Simulation summary

Formula, Space group, Case, Functional, Strain energy [meV per atom], "Uniaxial stress (+ tensile, − compressive) [GPa]"
ordered CdSn0.5Si0.5As2, I-42m, +2.4% [100] uniaxial strain, MACE-MPA-0 (machine-learned potential), 1.506, 0.765